DFT results

At the PBEsol level, cubic SrTaO₃ shows an E_f of -2.96 eV atom⁻¹. According to PBE, Li₂PdTl (#216) has a V/N of 17.1 Å³ per atom. According to r2SCAN+rVV10, Tl6Ca2O5 (C2/m) has a volumetric mass density of 9.04 g cm⁻³ and a cohesive energy per atom of 3.99 eV atom⁻¹. At the r2SCAN+U+V (U and V by linear response) level, NiCoF₆ (#14) (element: Ni) shows a r2SCAN+U+V band gap of 2.22 eV. At the optB86b-vdW level, BaRhSi (#62) shows an E_f of -0.60 eV atom⁻¹. At the r2SCAN level, La₂NiSb₂ (#194) shows a K_0 of 72 GPa. At the r2SCAN level, KSi₂BS₆ (#5) shows a volumetric mass density of 2.10 g cm⁻³, an energy relative to competing phases of 113 meV/atom and a cohesive energy per atom of 4.16 eV atom⁻¹. At the HSE06 level, La₂ScAlO₆ (#148) shows a computed E_g^dir of 6.14 eV, a volumetric mass density of 6.17 g cm⁻³ and an energy relative to competing phases of 23 meV/atom. At the PBEsol level, Ti₆CuZn₂ (#139) shows a net magnetic moment μ of 0.00 μB/atom. According to PBE, ordered MnTe₀.₇₅S₀.₂₅ (#160) has a volumetric mass density of 4.66 g cm⁻³, an energy relative to competing phases of -6 meV/atom and a cohesive energy per atom of 3.53 eV atom⁻¹. According to r2SCAN+rVV10, MnNi₂Be₂ (#107) has a maximum local magnetic moment of 3.38 Bohr magnetons, a magnetisation μ_0M of 0.00 T, an absolute value of the spin polarization at E_F of 0.0 % and a FM stabilisation energy against the most favourable competing order of -110 meV per magnetic atom. At the PBE level, TiCo₃Si₂ (#191) shows a net magnetic moment μ of 0.00 μB/atom. According to rev-vdW-DF2, dicesium selenide (#225) has a V/N of 48.8 Å³ per atom. At the HSE06 level, Cu2BeS2 (I-42d) shows a net magnetic moment μ of 0.00 μB/atom. According to r2SCAN, Zr₅Al₃B (#193) (treated as non-magnetic) has a V/N of 18.9 Å³ per atom. According to HSE06, RbInH₂ (#87) has a computed E_g^dir of 2.02 eV.